Task: estimate the LAK ΔSCF on r²SCAN geometries result for a Zn atom (neighbours O at 1.92, 1.97, 1.97 and 2.22 Å; nearest metal Zn at 2.59 Å; 3.13 Å from the defect) at interstitial H (charge +1; as a hydroxyl; nearest metals Zn at 2.5 Å, Zn at 2.5 Å, In at 2.7 Å, In at 2.9 Å and Zn at 3.1 Å) in amorphous InZnO_x (In/Zn = 1/2) (remark: not checked against measurements; a learned potential made the glass; includes a lasting rearrangement of the glass; without the cell's charged background, about 0.2 eV higher per unit of positive charge).
Answer: Zn 2p BE shift vs. mean Zn BE of the defect-free film 0.54 eV

Q: What does r²SCAN ΔSCF give for a Zn atom (neighbours O at 1.88, 1.90 and 1.90 Å; nearest metal Zn at 2.90 Å; 2.54 Å from the defect) at an O vacancy (charge +2; the missing O was bonded to 2 In and 2 Zn; nearest metals In at 2.4 Å, Zn at 2.5 Å, Zn at 2.5 Å, In at 2.7 Å and Zn at 3.0 Å) in amorphous oxide with a metal composition of In:Ga:Zn = 5:1:3 (remark: not checked against measurements; a learned potential made the glass; without the cell's charged background, about 0.2 eV higher per unit of positive charge)?
A: The Zn 2p BE shift vs. mean Zn BE of the defect-free film is 0.83 eV.

Task: estimate the LAK ΔSCF on r²SCAN geometries result for a Zn atom (neighbours O at 1.93, 1.98 and 2.00 Å; H at 1.69 Å; nearest metal Zn at 2.83 Å; 1.69 Å from the defect) at an O vacancy holding one H (charge +1; as H on metal; the missing O was bonded to 1 In and 3 Zn; nearest metals Zn at 1.9 Å, Zn at 2.0 Å, In at 2.3 Å, Zn at 2.4 Å and Zn at 3.1 Å) in amorphous InZnO_x (In/Zn = 1/3) (remark: not checked against measurements; a learned potential made the glass; without the cell's charged background, about 0.2 eV higher per unit of positive charge).
Answer: Zn 2p BE shift vs. mean Zn BE of the defect-free film 0.59 eV

Task: estimate the LAK ΔSCF on r²SCAN geometries result for a Zn atom (with a share of the trapped electrons; neighbours O at 1.92, 1.98 and 2.05 Å; nearest metal In at 2.58 Å; 2.47 Å from the defect) at interstitial H (charge -1; as a hydroxyl; nearest metals Zn at 2.4 Å, Zn at 2.5 Å, Ga at 2.5 Å, Ga at 2.8 Å and In at 3.2 Å) in amorphous oxide with a metal composition of In:Ga:Zn = 1:1:4 (remark: not checked against measurements; a learned potential made the glass; it may ionize in a larger cell; metals trap two of the electrons, and in HSE06 such forms are almost never as stable as charge +1; includes a lasting rearrangement of the glass; without the cell's charged background, about 0.2 eV higher per unit of positive charge).
Answer: Zn 2p BE shift vs. mean Zn BE of the defect-free film -0.29 eV

Task: estimate the HSE06 ΔSCF on r²SCAN geometries result for a Zn atom (neighbours O at 1.84, 1.93, 1.97 and 2.12 Å; nearest metal In at 2.85 Å; 3.42 Å from the defect) at interstitial H (charge +1; as a hydroxyl; nearest metals In at 2.5 Å, In at 2.7 Å, In at 2.8 Å, Zn at 2.8 Å and In at 2.9 Å) in amorphous oxide with a metal composition of In:Ga:Zn = 2:1:2 (remark: not checked against measurements; a learned potential made the glass; includes a lasting rearrangement of the glass; without the cell's charged background, about 0.2 eV higher per unit of positive charge).
Answer: Zn 2p BE shift vs. mean Zn BE of the defect-free film -0.44 eV

Task: estimate the HSE06 ΔSCF on r²SCAN geometries result for a Zn atom (with a share of the trapped electrons; neighbours O at 1.92 and 1.93 Å; nearest metal In at 2.51 Å; 4.99 Å from the defect) at interstitial H (charge -1; as a hydroxyl; nearest metals Ga at 2.4 Å, In at 2.5 Å, Zn at 2.7 Å, In at 2.9 Å and In at 3.0 Å) in amorphous InGaZnO4 with a low mass density of 4.75 g cm⁻³ (remark: not checked against measurements; a learned potential made the glass; metals trap two of the electrons, and in HSE06 such forms are almost never as stable as charge +1; without the cell's charged background, about 0.2 eV higher per unit of positive charge).
Answer: Zn 2p BE shift vs. mean Zn BE of the defect-free film 0.19 eV

Task: estimate the HSE06 ΔSCF result for a Zn atom (bonded to 4 O at 1.89 to 2.12 Å; 6.2 Å into the amorphous InGa3Zn2O8 from the interface) in a stack of amorphous HfO2 film on amorphous InGa3Zn2O8 (remark: atoms' shifts narrowly missed their lab check; one small model of the interface).
Answer: Zn 2p CLS vs. mean BE inside a-InGa3Zn2O8 0.33 eV

Task: estimate the r²SCAN ΔSCF on HSE06 geometries result for a Zn atom (bonded to 3 O at 1.91 to 2.01 Å and 1 N at 2.07 Å; bonded to the added N; 1.4 Å into the amorphous In3GaZn2O8 from the interface) at N on O's site with added H (charge 0; 2.4 Å into the amorphous In3GaZn2O8 from the interface) in a stack of amorphous HfO2 film on amorphous In3GaZn2O8 (remark: atoms' shifts narrowly missed their lab check; one small model of the interface; a lower structure may be missing).
Answer: change in the same atom's Zn 2p binding energy on introducing the defect 0.16 eV